Simulation summary

Formula; Space group; Functional; Remark; Average volume per atom [Å^3/atom]
BeAl2SiN4; I-42m; PET-OMAD-S (machine-learned potential); -; 9.4
Zr2CuH2; I4/mmm; hybrid DFT (HSE06); doubtful: it relaxed to a cell whose proportions differ from the given one's by over 8%; 12.5
LaFeSi2; C2/m; PET-OMat-S (machine-learned potential); -; 18.2
HfNb2TiC4; P2/m; DFT-LDA; -; 10.8
ordered Mg0.75Cd0.25O; Pmmm; PET-MAD-S 1.6+D3(BJ) (machine-learned potential); -; 10.2
ordered Cs0.75Li0.25Br; Pm-3m; DFT (PBEsol); -; 42.7
NiRh2; I4/mmm; DFT (PBEsol); -; 12.5
Sc4Ga3N7; R3m; PET-OMat-S (machine-learned potential); -; 10.8